compound & system & theory & remark & result \\
\hline
the CsCl-type RhAl(110) / 4 atomic planes of bcc Ta(110) / CsCl-type RhAl(110) junction & listed from the bottom up, matched at 4:6:4 surface cells, strained by up to 2.7%, each crystal's close-packed rows turned from the last one's by 16° then 16° & r2SCAN & an idealized interface & interlayer spacing (between the lower RhAl and the Ta) 2.35 Å; closest Al–Ta contact between the tantalum layer and the RhAl below it 2.81 Å; closest Rh–Ta contact between the tantalum layer and the RhAl below it 2.76 Å \\
bcc W(110) / 4 atomic planes of Mo2N (fcc metal with ordered N in half of its octahedral holes)(001) / bcc W(110) junction & layers named in order from the bottom, domain matching 8:3:8 in surface cells, strain within 2.7%, close-packed rows offset in azimuth by 8° then 8° relative to the preceding layer & r2SCAN & an idealized interface; a layer is distorted or partly rebuilt & spacing between the terminal Mo2N plane and the first plane of the upper W 2.25 Å; shortest N–W interatomic distance at the upper W/Mo2N interface 2.13 Å; shortest Mo–W interatomic distance at the upper W/Mo2N interface 2.50 Å \\
rock-salt ZrN(001) / bcc Mo(110) junction & from bottom to top, interface supercell of 4:6 surface cells, strain no more than 1.5%, close-packed rows 11° off those of the crystal before & r2SCAN & an idealized interface & interlayer spacing (between the lower ZrN and the upper Mo) 2.50 Å; d_min(N–Mo) across the lower ZrN/upper Mo interface 2.23 Å; d_min(Zr–Mo) across the lower ZrN/upper Mo interface 2.67 Å \\
face-centred cubic Ir(111) contact with a 3-atomic-layer rocksalt-structure TaN(111) interlayer, Ta-terminated & bottom/middle/top, surface cell ratio 4:3:4, ε_max = 0.7%, in-plane rotation of close-packed rows between adjacent crystals 30° (lower interface), 30° (upper interface), leads co-oriented & r2SCAN & an idealized interface & spacing between the last plane of the lower Ir and the terminal TaN plane 2.21 Å; nearest-neighbor Ir-N distance (shortest) across the lower TaN/Ir interface 3.58 Å; nearest-neighbor Ir-Ta distance (shortest) across the lower TaN/Ir interface 2.47 Å \\
the CsCl-type RuAl(110) / 4 atomic planes of rock-salt TiN(001) / CsCl-type RuAl(110) junction & listed from the bottom up, matched at 7:10:7 surface cells, strained by up to 0.9%, each crystal's close-packed rows turned from the last one's by 9° then 9° & r2SCAN & an idealized interface; a lower structure may exist & interlayer spacing at the TiN/top RuAl interface 2.44 Å; shortest interfacial N-Al distance, TiN to top RuAl 2.44 Å; shortest interfacial N-Ru distance, TiN to top RuAl 2.12 Å; shortest interfacial Ti-Al distance, TiN to top RuAl 2.81 Å; shortest interfacial Ti-Ru distance, TiN to top RuAl 2.25 Å \\
fcc-Cu(111)/FeB-structured HfSi(010) heterointerface & from bottom to top, interface supercell of 12:2 surface cells, strain no more than 2.3%, close-packed rows 1° off those of the crystal before & r2SCAN & an idealized interface & d⊥ between lower Cu and upper HfSi 2.07 Å; smallest Cu–Si spacing between the lower Cu and the upper HfSi 2.28 Å; smallest Cu–Hf spacing between the lower Cu and the upper HfSi 2.60 Å \\
Mo/TaN/Mo sandwich with bcc (110) metal and a 3-plane, Ta-terminated B1 TaN(111) interlayer & layers named in order from the bottom, domain matching 6:5:6 in surface cells, strain within 0.9%, close-packed rows offset in azimuth by 19° then 19° relative to the preceding layer & r2SCAN & an idealized interface & spacing between the terminal TaN plane and the first plane of the upper Mo 2.40 Å; shortest N–Mo interatomic distance at the upper Mo/TaN interface 3.71 Å; shortest Ta–Mo interatomic distance at the upper Mo/TaN interface 2.62 Å \\
face-centred cubic Cu(111) contact with a 7-atomic-layer rocksalt-structure TaN(111) interlayer, Ta-terminated & bottom/middle/top, surface cell ratio 13:9:13, ε_max = 1.5%, in-plane rotation of close-packed rows between adjacent crystals 14° (lower interface), 14° (upper interface), leads co-oriented & r2SCAN & an idealized interface & spacing between the terminal TaN plane and the first plane of the upper Cu 2.21 Å; shortest N–Cu interatomic distance at the upper Cu/TaN interface 3.40 Å; shortest Ta–Cu interatomic distance at the upper Cu/TaN interface 2.46 Å \\